formula	space group	system	theory	remark	result
Sr6ScAlB6O18	R-3	Gd(Sr) defect	DFT-HSE06	further charges may be stable; 4f levels left out	transition level above valence band (+1/-1) 5.77 eV; transition level below conduction band (+1/-1) 1.12 eV
hexagonal GeO2	-	Hf(Ge)–Hf(Ge) pair	DFT-HSE06	shallow levels aren't counted	highest stable charge 1 e; lowest stable charge 0 e
white tin (Sn)	-	dilute Pd impurity	DFT-r2SCAN	it replaces Sn	heat of solution from its element -0.46 eV; change of volume -14.9 Å³ per solute atom; strongest binding with a neighbouring vacancy -0.17 eV
β-Sn2P2O7	P-1	(010) surface, ending in half a plane of O over Sn, from the bulk band edges	DFT-r2SCAN	-	ionization energy 7.11 eV